HSE06 on r2SCAN geometries predicts that a Zn atom (with a share of the trapped electrons; neighbours O at 1.85 and 2.05 Å; nearest metal In at 2.53 Å; 2.18 Å from the defect) at an O vacancy (charge 0; the missing O was bonded to 1 In and 2 Zn; nearest metals In at 2.0 Å, Zn at 2.2 Å, Zn at 2.6 Å, Ga at 3.1 Å and Ga at 3.3 Å) in underdense amorphous InGaZnO4 of density 4.75 g/cm³ (remark: such values missed their lab check; a learned potential made the glass; includes a lasting rearrangement of the glass; the sign means little, as η is near 1) has a C_Q (e²qQ/h) of ⁶⁷Zn of 47.2 MHz and a η (EFG) of 0.91.